| formula | symmetry | system | functional | remark | result | experimental value |
|---|---|---|---|---|---|---|
| AlB2-type MoB2 | - | - | HISS | - | DOS near EF (about ±0.2 eV) 0.389 states/eV per atom; average Fermi velocity 8.041 10⁵ m/s | - |
| B2PSb | I-42d | on the lattice of B2PAs | HSE06 | - | compression modulus 232 GPa | - |
| Ca2MgAuN | P4/mmm | - | LDA | - | cell volume per atom 18.8 A^3/atom | - |
| hexagonal NiSe | P63/mmc | - | PBEsol | - | DOS near EF (about ±0.2 eV) 0.595 states/eV per atom; average Fermi velocity 4.293 10⁵ m/s; modulus of rigidity (Hill average) 31.34 GPa; Young's modulus (Voigt–Reuss–Hill average) 87.41 GPa; elastic tensor component C11 190.4 GPa; elastic tensor component C12 129.3 GPa | - |
| RhCo4Ga5 | P4/mmm | +1% uniaxial strain along [001] | SevenNet-l3i5 (machine-learned potential) | - | E_strain 0.290 meV per atom; σ (uniaxial, tension positive) 0.737 GPa | - |
| Ag3GeS4 | Pmn21 | - | PBEsol | - | formation energy per atom -0.17 eV per atom | - |
| C7H13Cl2N | P212121 | at 2 GPa | HISS | - | calculated lowest direct bandgap 7.353 eV | - |
| VPSe | Immm | - | PET-OMat-S (machine-learned potential) | without LO-TO splitting | highest optical phonon frequency at Γ 402 cm-1 | - |
| C12H12Cl4AuN2 | P-1 | at 1 GPa | LDA | - | DOS near EF (about ±0.4 eV) 0.115 states/eV per atom | - |
| WPt5 | P4/mmm | - | PET-OMat-S (machine-learned potential) | without LO-TO splitting | highest optical phonon frequency at Γ 180 cm-1 | - |
| CaO | - | - | TASK | - | photon energy at which the absorption coefficient reaches 10 μm⁻¹ 5.841 eV; power reflection coefficient at 589 nm 7.619 %; n at 589 nm 1.762; extinction coefficient k at 589 nm 0.000; n at 193 nm 2.095; extinction coefficient k at 193 nm 0.274 | refractive index = 1.84 (NaCl type, average over various wavelengths) |
| Ti4CoAu8Al3 | P4/mmm | at 8 GPa | r2SCAN | - | lattice parameter along the a axis 3.028 Å; unit cell dimension c 27.14 Å; calculated density 12.73 g/cc; average nearest-neighbor distance ⟨dNN⟩ 2.693 Å; average distance from the Au site to its 13 nearest neighbors 2.857 Å | - |